Within HSE06, HfMn2As2 (I4/mmm, No. 139) is found to have a calculated band gap of 0.0 eV. Within HSE06+D3, C4H9N5 (C2/c, No. 15) (-1% isotropic strain within the (001) plane) is found to have a calculated band gap of 7.0 eV. Within r2SCANh, NaLi2YP2 (P-3m1, No. 164) (in the unit cell of NaLi2AcP2) is found to have a calculated band gap of 1.3 eV. C6F8O4 (P-1, No. 2) (pressure: 6 GPa) was studied in HSE06+D3(BJ), where its calculated band gap equals 4.4 eV.